compound	case	theory	result
the gas-phase protolysis MoH2(EtCp)2 + CH3OH → MoH(CH3O)(EtCp)2 + H2	-	ωB97X-D3(BJ)	R_Mo–H (reacting bond in reactant 1) 1.67 Å; Mayer's bond order for the reacting molybdenum-hydrogen bond in the first-listed reactant 0.84; q_Hirshfeld(Mo) in the first reactant 0.35 e; length of the hydrogen–oxygen bond that reacts in the second reactant 0.96 Å; BO_Mayer(H–O) of the reacting bond in reactant 2 0.98
transition state of the gas-phase reaction MoH2Cp2 + Si(OCH3)(OSiH3)3 → MoH(OSi(OSiH3)3)Cp2 + CH4	singlet path, step 2 of 2; second reactant: a molecular model of a methoxy group; surface modeled: silica	ωB97X-D3(BJ)	scissile Mo–H bond distance 2.25 Å; Mayer bond order for the molybdenum–hydrogen bond that undergoes cleavage in the reaction 0.11; scissile C–O bond distance 3.03 Å; Mayer bond order for the carbon–oxygen bond that undergoes cleavage in the reaction 0.00; Mo–O separation for the bond created by the reaction 3.12 Å; Mayer bond order (MBO) of the Mo–O bond created during the reaction 0.12
transition state of the gas-phase insertion MoHCp(CO)3 + SiF2 → Mo(SiHF2)Cp(CO)3	singlet PES	ωB97X-D3(BJ)	breaking molybdenum–hydrogen bond distance 1.74 Å; Mayer bond order for the Mo-H bond being cleaved 0.65; forming Mo–Si bond length 2.63 Å; MBO of the forming Mo–Si bond 0.76; forming Si–H bond length 1.93 Å; MBO of the forming Si–H bond 0.26